First-principles data

CsAgCdTe2 (I-4m2) by mBEEF (remark: doubtful) → directional harmonic mean hole mass ⟨1/mh*⟩⁻¹ 0.542 m₀
In5P2As3 (C2) by r2SCAN+D3(BJ)-ATM → directional harmonic mean hole mass ⟨1/mh*⟩⁻¹ 0.083 m₀
RbScGeBr3Cl3 (P1) by mBEEF (remark: doubtful) → directional harmonic mean hole mass ⟨1/mh*⟩⁻¹ 4.171 m₀
ScCoH6 (R-3m) by PBEsol (remark: doubtful: the gap is so narrow that the bands may be inverted) → directional harmonic mean hole mass ⟨1/mh*⟩⁻¹ 0.159 m₀
Ag2SnCl6 (R-3) by vdW-DF3-opt1 (remark: doubtful) → directional harmonic mean hole mass ⟨1/mh*⟩⁻¹ 1.818 m₀
MgCu2GeTe4 (I-42m) by r²SCAN → directional harmonic mean hole mass ⟨1/mh*⟩⁻¹ 0.160 m₀
MgCdHf2O6 (Amm2) by LDA → directional harmonic mean hole mass ⟨1/mh*⟩⁻¹ 0.832 m₀
Sc2Se2Te (Immm) by TASK → directional harmonic mean hole mass ⟨1/mh*⟩⁻¹ 0.283 m₀
HfZr2PtS8 (C2/m) by r²SCAN → directional harmonic mean hole mass ⟨1/mh*⟩⁻¹ 0.690 m₀, Hill shear modulus 27.04 GPa, Hill-averaged Young's modulus 67.51 GPa, Voigt-Reuss-Hill Poisson ratio ν_VRH 0.248, polycrystalline longitudinal elastic wave velocity vl 4.015 km s⁻¹
SrGe2Br6 (C2/m) by SCAN → directional harmonic mean hole mass ⟨1/mh*⟩⁻¹ 1.177 m₀
InAl2P2As (I-4m2) by LDA → directional harmonic mean hole mass ⟨1/mh*⟩⁻¹ 0.231 m₀
MgHg3S4 (P-43m) by rSCAN → directional harmonic mean hole mass ⟨1/mh*⟩⁻¹ 0.266 m₀
BaSrMo2O8 (I-4m2) by PBEsol (remark: doubtful) → directional harmonic mean hole mass ⟨1/mh*⟩⁻¹ 2.433 m₀
BaCaAuP (F-43m) by r²SCAN → directional harmonic mean hole mass ⟨1/mh*⟩⁻¹ 0.280 m₀
Na2PbS2 (P-3m1) by r²SCAN → directional harmonic mean hole mass ⟨1/mh*⟩⁻¹ 1.001 m₀
KB2BiO6 (R-3) by r²SCAN (remark: doubtful) → directional harmonic mean hole mass ⟨1/mh*⟩⁻¹ 4.038 m₀